Simulation summary

[DFT-r2SCAN] Cu (Fm-3m, no. 225), free-standing (111) slab, 1.24 nm thick,, 6 atomic layers, with 9 O atoms/nm² adsorbed in an ordered layer on the top face, 300 K, current along [10-1], by projection on atomic spheres (remark: magnetic here, unlike the bulk, perhaps spuriously; functionals differ widely on its moments): relative contribution of atomic layer 6 from the top to the ballistic conductance = 16.1 %
[DFT-r2SCAN] Rh (Fm-3m, no. 225), free-standing (111) slab, 1.1 nm thick,, 5 atomic layers, with 8 Cl atoms/nm² adsorbed in an ordered layer on the top face, 300 K, current along [10-1], by projection on atomic spheres (remark: the adsorbed atoms are so close that they probably repel and overlap): fraction of the ballistic conductance carried by the adsorbed Cl atoms = 1.6 %, relative contribution of atomic layer 1 from the top to the ballistic conductance = 18.7 %, relative contribution of atomic layer 2 from the top to the ballistic conductance = 19.2 %, relative contribution of atomic layer 3 from the top to the ballistic conductance = 16.9 %, relative contribution of atomic layer 4 from the top to the ballistic conductance = 20.3 %, relative contribution of atomic layer 5 from the top to the ballistic conductance = 23.3 %
[DFT-r2SCAN] NbAs (I41md, no. 109), free-standing (001) slab, 1.18 nm thick,, 8 atomic layers, unlike faces with the top one Nb-terminated, with 8.3 H atoms/nm² adsorbed in an ordered layer on the top face, 300 K, current along the less conductive in-plane <100> axis, by projection on atomic spheres (remark: magnetic here, unlike the bulk, perhaps spuriously; functionals differ widely on its moments): ballistic conductance projected onto layer 6 from the top (As), normalised to the total = 2.6 %, ballistic conductance projected onto layer 7 from the top (Nb), normalised to the total = 16.5 %, ballistic conductance projected onto layer 8 from the top (As), normalised to the total = 15.6 %
[DFT-r2SCAN] RhAl (Pm-3m), free-standing 1.8 nm thick (111) film, 21 atomic layers, both faces Al-terminated, 300 K, current along [10-1], by projection on atomic spheres: ballistic conductance projected onto layer 1 from the top (Al), normalised to the total = 3.1 %, ballistic conductance projected onto layer 2 from the top (Rh), normalised to the total = 12.8 %, ballistic conductance projected onto layer 3 from the top (Al), normalised to the total = 1.5 %, ballistic conductance projected onto layer 4 from the top (Rh), normalised to the total = 7.6 %, ballistic conductance projected onto layer 5 from the top (Al), normalised to the total = 0.7 %, ballistic conductance projected onto layer 6 from the top (Rh), normalised to the total = 8.0 %
[DFT-r2SCAN] Ir (Fm-3m, no. 225), freestanding [110]-oriented nanowire, 1.24 nm in diameter,, 23 atoms per repeat, 300 K, current along the wire, by projection on atomic spheres (remark: magnetic here, unlike the bulk, perhaps spuriously; functionals differ widely on its moments; its moments gain little, and may vanish with more k-points; a lower magnetic state may have been missed): ballistic conductance fraction at undercoordinated sites = 66.0 %
[DFT-r2SCAN] RuAl (Pm-3m, no. 221), free-standing (110) slab, 1.05 nm thick,, 5 atomic layers, with 7.9 H atoms/nm² adsorbed in an ordered layer on the top face, 300 K, current along [001], by projection on atomic spheres (remark: magnetic here, unlike the bulk, perhaps spuriously; functionals differ widely on its moments): fraction of the ballistic conductance carried by the adsorbed H atoms = 0.2 %, fraction of the ballistic conductance carried by layer 1 from the top (Al/Ru) = 18.0 %, fraction of the ballistic conductance carried by layer 2 from the top (Al/Ru) = 17.3 %, fraction of the ballistic conductance carried by layer 3 from the top (Al/Ru) = 20.6 %, fraction of the ballistic conductance carried by layer 4 from the top (Al/Ru) = 20.2 %, fraction of the ballistic conductance carried by layer 5 from the top (Al/Ru) = 23.7 %
[DFT-r2SCAN] CuAl2 (I4/mcm, no. 140), free-standing (110) slab, 1.41 nm thick,, 13 atomic layers, both faces Al-terminated and cut 1.35 Å above the next Al layer, 300 K, current along [001], by projection on atomic spheres: ballistic conductance projected onto layer 1 from the top (Al), normalised to the total = 7.2 %, ballistic conductance projected onto layer 2 from the top (Al), normalised to the total = 2.9 %, ballistic conductance projected onto layer 3 from the top (Cu), normalised to the total = 17.1 %, ballistic conductance projected onto layer 4 from the top (Al), normalised to the total = 3.0 %, ballistic conductance projected onto layer 5 from the top (Al), normalised to the total = 7.2 %, ballistic conductance projected onto layer 6 from the top (Al), normalised to the total = 3.6 %
[DFT-r2SCAN] MoSi2 (I4/mmm), free-standing 1.78 nm thick (101) film, 18 atomic layers, both faces Si-terminated and cut 0.99 Å above the next Mo layer, 300 K, current along [010], by projection on atomic spheres: ballistic conductance projected onto layer 1 from the top (Si), normalised to the total = 4.5 %, ballistic conductance projected onto layer 2 from the top (Mo), normalised to the total = 25.7 %, ballistic conductance projected onto layer 3 from the top (Si), normalised to the total = 1.1 %, ballistic conductance projected onto layer 4 from the top (Si), normalised to the total = 1.1 %, ballistic conductance projected onto layer 5 from the top (Mo), normalised to the total = 11.2 %, ballistic conductance projected onto layer 6 from the top (Si), normalised to the total = 0.6 %
[DFT-r2SCAN] NiAl (Pm-3m, no. 221), free-standing (111) slab, 3.06 nm thick,, 37 atomic layers, both faces Al-terminated, 300 K, current along [10-1], by projection on atomic spheres: ballistic conductance projected onto layer 7 from the top (Al), normalised to the total = 0.5 %, ballistic conductance projected onto layer 8 from the top (Ni), normalised to the total = 4.9 %, ballistic conductance projected onto layer 9 from the top (Al), normalised to the total = 0.5 %, ballistic conductance projected onto layer 10 from the top (Ni), normalised to the total = 4.9 %, ballistic conductance projected onto layer 11 from the top (Al), normalised to the total = 0.5 %, ballistic conductance projected onto layer 12 from the top (Ni), normalised to the total = 5.4 %
[DFT-r2SCAN] CoSi2 (Fm-3m), free-standing 3.07 nm thick (111) film, 30 atomic layers, both faces Si-terminated and cut 0.77 Å above the next Co layer, with 8.2 N atoms/nm² adsorbed in an ordered layer on the top face, 300 K, current along [10-1], by projection on atomic spheres (remark: the adsorbed layer is unstable against desorbing as molecules): ballistic conductance projected onto layer 12 from the top (Si), normalised to the total = 1.0 %, ballistic conductance projected onto layer 13 from the top (Si), normalised to the total = 1.0 %, ballistic conductance projected onto layer 14 from the top (Co), normalised to the total = 7.8 %, ballistic conductance projected onto layer 15 from the top (Si), normalised to the total = 1.0 %, ballistic conductance projected onto layer 16 from the top (Si), normalised to the total = 1.0 %, ballistic conductance projected onto layer 17 from the top (Co), normalised to the total = 7.2 %
[DFT-r2SCAN] Mo (Im-3m, no. 229), free-standing (100) slab, 1.1 nm thick,, 7 atomic layers, with 10.1 F atoms/nm² adsorbed in an ordered layer on the top face, 300 K, current along [001], by projection on atomic spheres (remark: its moments are unsure; a lower magnetic state may have been missed): fraction of the ballistic conductance carried by the adsorbed F atoms = 1.1 %, relative contribution of atomic layer 1 from the top to the ballistic conductance = 23.8 %, relative contribution of atomic layer 2 from the top to the ballistic conductance = 5.5 %, relative contribution of atomic layer 3 from the top to the ballistic conductance = 10.5 %, relative contribution of atomic layer 4 from the top to the ballistic conductance = 6.6 %, relative contribution of atomic layer 5 from the top to the ballistic conductance = 13.7 %
[DFT-PBEsol] CoAl (Pm-3m), free-standing 1.8 nm thick (110) film, 9 atomic layers, 300 K, current along [001], by projection on atomic spheres: fraction of the ballistic conductance carried by layer 1 from the top (Al/Co) = 20.8 %, fraction of the ballistic conductance carried by layer 2 from the top (Al/Co) = 10.4 %, fraction of the ballistic conductance carried by layer 3 from the top (Al/Co) = 8.0 %, fraction of the ballistic conductance carried by layer 4 from the top (Al/Co) = 7.1 %, fraction of the ballistic conductance carried by layer 5 from the top (Al/Co) = 7.4 %
[DFT-r2SCAN] IrAl (Pm-3m), free-standing 0.43 nm thick (111) film, 5 atomic layers, both faces Al-terminated, 300 K, current along [10-1], by projection on atomic spheres: ballistic conductance projected onto layer 1 from the top (Al), normalised to the total = 7.8 %, ballistic conductance projected onto layer 2 from the top (Ir), normalised to the total = 39.1 %, ballistic conductance projected onto layer 3 from the top (Al), normalised to the total = 6.2 %
[DFT-r2SCAN] Ru (P63/mmc, no. 194), free-standing (0001) slab, 2.99 nm thick,, 14 atomic layers, 300 K, current along [11-20], by projection on atomic spheres: relative contribution of atomic layer 7 from the top to the ballistic conductance = 7.2 %